First-principles data

At the ωB97X-D3(BJ) level, gaseous AsO2H (name: hydridodioxoarsenic) shows a Hirshfeld atomic charge of As of 0.66 e, a Hirshfeld charge on each O atom of -0.36 e and a Hirshfeld atomic charge of H of 0.06 e.

According to ωB97X-D3(BJ), gaseous AsH(tBu)⁺ (singlet, rearranged, cation of: (tert-butyl)hydridoarsenic) has a Hirshfeld atomic charge of As of 0.49 e.

According to ωB97X-D3(BJ), gaseous AsF (name: arsenic monofluoride) has a Hirshfeld atomic charge of As of 0.20 e, a Hirshfeld atomic charge of F of -0.20 e, an As Hirshfeld spin population of 1.85 and a F Hirshfeld spin population of 0.15.

At the ωB97X-D3(BJ) level, gaseous AsClBr2⁻ (doublet, anion of: dibromochloroarsine) shows a Hirshfeld atomic charge of As of 0.14 e, a Hirshfeld atomic charge of Cl of -0.20 e, a Hirshfeld charge on each Br atom of -0.47 e, an As Hirshfeld spin population of 0.79, a Cl Hirshfeld spin population of 0.09 and a Hirshfeld spin population per Br atom of 0.06.